According to r²SCAN + T-matrix and Boltzmann transport, Nb on Si's site in 4H-SiC in P63mc (4H polytype, quasi-cubic (k) Si site, neutral, 1 unpaired electron, 1e20 defects/cm³, averaged over directions) (remark: this method missed its lab check; leaves out scattering by the defect's spin or reorientation; rough, as its electronic state depends on the k-points; the force constants are rough) has a κ_lat at 300 K with boundary scattering (L = 20 nm) of 25.0 W/mK, a κ_lat at 300 K with boundary scattering (L = 100 nm) of 51.3 W/mK and a κ_lat at 300 K with boundary scattering (L = 1000 nm) of 79.6 W/mK.
At the PBEsol (partly with r²SCAN force constants) + T-matrix and Boltzmann transport level, C on Al's site in alpha-Al2O3 in R-3c (charge -1, no free-carrier scattering, 1e20 defects/cm³) (remark: the same calculation in r2SCAN missed its lab check on dopants that give free carriers; the defect's scattering is probably a little low) shows a 300 K lattice thermal conductivity k⊥c of 27.9 W/mK and a lattice thermal conductivity along the c axis at 300 K of 28.1 W/mK.
At the HSE06 (partly with r²SCAN force constants) + T-matrix and Boltzmann transport level, a Be substitutional on Ga (BeGa) in ZnInGaO4 in #160 (ordered cell, q = +1, no phonon-electron scattering, n_def = 1e20 cm⁻³, isotropic average) (remark: the same calculation in r2SCAN missed its lab check on dopants that give free carriers; the defect's scattering is probably a little low; the real, disordered material conducts heat much less well) shows a κ_lat at 300 K with boundary scattering (L = 20 nm) of 4.75 W/mK, a κ_lat at 300 K with boundary scattering (L = 100 nm) of 7.68 W/mK and a κ_lat at 300 K with boundary scattering (L = 1000 nm) of 12.5 W/mK.
According to HSE06 (partly with r²SCAN force constants) + T-matrix and Boltzmann transport, a Mn substitutional on In (MnIn) in zinc-blende InAs (charge state -1, 5 unpaired electrons, free-carrier scattering neglected, defect concentration 1 × 10²⁰ cm⁻³) (remark: the same calculation in r2SCAN missed its lab check on dopants that give free carriers; leaves out scattering by the defect's spin or reorientation; the change in the bonds probably reaches beyond the atoms calculated) has a LTC at 300 K with the defect modelled solely by its mass difference ΔM of 23.7 W/mK.
According to PBEsol (partly with r²SCAN force constants) + T-matrix and Boltzmann transport, a K substitutional on Ga (KGa) in monoclinic Ga2O3 (1×10²⁰ defects per cm³ on octahedral gallium sites, each of charge -2, ignoring scattering by free electrons and holes, mean over crystal directions) (remark: the same calculation in r2SCAN missed its lab check on dopants that give free carriers) has a LTC at 300 K with the defect modelled solely by its mass difference ΔM of 16.7 W/mK.
According to HSE06 (partly with r²SCAN force constants) + T-matrix and Boltzmann transport, interstitial Zn in zinc-blende GaAs in F-43m (charge +1, 1 unpaired electron, no free-carrier scattering, 1e20 defects/cm³) (remark: the same calculation in r2SCAN missed its lab check on dopants that give free carriers; the defect's scattering is probably a little low; leaves out scattering by the defect's spin or reorientation; from a small supercell, whose images affect the defect strongly) has a LTC at 300 K with the defect modelled as massless and altering only the interatomic force constants of 33.0 W/mK.
According to PBEsol (partly with r²SCAN force constants) + T-matrix and Boltzmann transport, a Si substitutional on Zn (SiZn) in sphalerite ZnTe (uncharged, Si shifted off its lattice site, akin to an interstitial next to a vacancy, 1E20 defects per cm³) (remark: the same calculation in r2SCAN missed its lab check) has a LTC at 300 K with the defect modelled solely by its mass difference ΔM of 20.6 W/mK and a κ_lat at 300 K with the defect modeled as a pure force-constant perturbation of 10.3 W/mK.
According to HSE06 (partly with r²SCAN force constants) + T-matrix and Boltzmann transport, a C substitutional on O (CO) in wurtzite ZnO in #186 (defect charge +4, off-center C resembling an interstitial next to a vacancy, scattering by free carriers excluded, mean over crystal directions) (remark: the same calculation in r2SCAN missed its lab check on dopants that give free carriers; the defect's scattering is probably a little low; from a small supercell, whose images affect the defect strongly; rough, as an atom is too loosely held to be harmonic; the force constants are rough) has a kL (300 K, defect conc. 1e17 cm⁻³) of 53.7 W/mK, a lattice component of the thermal conductivity at 300 K with 1 × 10¹⁸ defects per cm³ of 50.8 W/mK, a phonon thermal conductivity at 300 K and a defect density of 1 × 10¹⁹ cm⁻³ of 37.5 W/mK and a 300 K lattice thermal conductivity at a defect density of 1E20 cm-3 of 16.6 W/mK.
At the r²SCAN + T-matrix and Boltzmann transport level, H on Se's site in zinc-blende ZnSe in F-43m (charge +1, H relaxed off the site, no free-carrier scattering, 1e20 defects/cm³) (remark: this method missed its lab check on dopants that give free carriers) shows a LTC at 300 K with the defect modelled solely by its mass difference ΔM of 16.2 W/mK.
According to PBEsol (partly with r²SCAN force constants) + T-matrix and Boltzmann transport, a Si substitutional on N (SiN) in wurtzite AlN in #186 (q = +1, 2 unpaired e⁻, directional avg., excl. free-carrier scattering) (remark: the same calculation in r2SCAN missed its lab check on dopants that give free carriers; the defect's scattering is probably a little low; leaves out scattering by the defect's spin or reorientation; from a small supercell, whose images affect the defect strongly; sensitive to a small gap between the defect's levels) has a kL (300 K, defect conc. 1e17 cm⁻³) of 309 W/mK, a lattice component of the thermal conductivity at 300 K with 1 × 10¹⁸ defects per cm³ of 282 W/mK, a phonon thermal conductivity at 300 K and a defect density of 1 × 10¹⁹ cm⁻³ of 189 W/mK and a 300 K lattice thermal conductivity at a defect density of 1E20 cm-3 of 70.2 W/mK.
At the HSE06 (partly with r²SCAN force constants) + T-matrix and Boltzmann transport level, a Cr substitutional on Ga (CrGa) in wurtzite GaN (uncharged, 3 unpaired electrons per defect, mean over crystal directions) (remark: the same calculation in r2SCAN missed its lab check; leaves out scattering by the defect's spin or reorientation; from a small supercell, whose images affect the defect strongly; the force constants are rough) shows a kL (300 K, defect conc. 1e17 cm⁻³) of 238 W/mK, a lattice component of the thermal conductivity at 300 K with 1 × 10¹⁸ defects per cm³ of 235 W/mK, a phonon thermal conductivity at 300 K and a defect density of 1 × 10¹⁹ cm⁻³ of 213 W/mK, a 300 K lattice thermal conductivity at a defect density of 1E20 cm-3 of 133 W/mK and a κL at 300 K with 1 × 10²¹ defects/cm³ of 44.5 W/mK.
According to r²SCAN + T-matrix and Boltzmann transport, a Cu-on-B substitution in boron nitride (BN) in F-43m (charge -1, 1 unpaired electron, no free-carrier scattering) (remark: this method missed its lab check on dopants that give free carriers; the defect's scattering is probably a little low; leaves out scattering by the defect's spin or reorientation; rough, as it's largely extrapolated to long waves; rough, as its electronic state depends on the k-points; the force constants are rough) has a κL at 300 K with 1 × 10²¹ defects/cm³ of 82.1 W/mK.
According to r²SCAN + T-matrix and Boltzmann transport, Au on Hf's site in monoclinic HfO2 in P21/c (charge -3, Au relaxed off the site, like an interstitial beside a vacancy, no free-carrier scattering, 1e20 defects/cm³, axes a < b < c) (remark: this method missed its lab check on dopants that give free carriers; the defect's scattering is probably a little low; the host's anharmonic force constants fit less well than usual) has a lattice contribution to the thermal conductivity parallel to a at 300 K of 8.28 W/mK, a lattice thermal conductivity along the b axis at 300 K of 8.93 W/mK and a lattice contribution to the thermal conductivity normal to both the a and b axes at 300 K of 7.14 W/mK.
According to r²SCAN + T-matrix and Boltzmann transport, a Cr interstitial (Cr_i) in zinc-blende Ge0.5Si0.5 in #216 (ordered model, q = +1, spin moment 5 μB, without phonon-carrier scattering, n_def = 1×10²⁰ cm⁻³) (remark: this method missed its lab check on dopants that give free carriers; leaves out scattering by the defect's spin or reorientation; the real, disordered material conducts heat much less well) has a LTC at 300 K with the defect modelled as massless and altering only the interatomic force constants of 99.8 W/mK.
At the PBEsol (partly with r²SCAN force constants) + T-matrix and Boltzmann transport level, interstitial Cl in cubic BAs in F-43m (charge +1, no free-carrier scattering, 1e20 defects/cm³) (remark: the same calculation in r2SCAN missed its lab check on dopants that give free carriers; from a small supercell, whose images affect the defect strongly; rough, as an atom is too loosely held to be harmonic) shows a LTC at 300 K with the defect modelled as massless and altering only the interatomic force constants of 139 W/mK.
According to r²SCAN + T-matrix and Boltzmann transport, B on In's site in wurtzite InN in P63mc (charge +1, 1 unpaired electron, B relaxed off the site, no free-carrier scattering, 1e20 defects/cm³, averaged over directions) (remark: this method missed its lab check on dopants that give free carriers; the defect's scattering is probably a little low; leaves out scattering by the defect's spin or reorientation) has a κ_lat at 300 K with boundary scattering (L = 20 nm) of 8.53 W/mK, a κ_lat at 300 K with boundary scattering (L = 100 nm) of 16.3 W/mK and a κ_lat at 300 K with boundary scattering (L = 1000 nm) of 28.3 W/mK.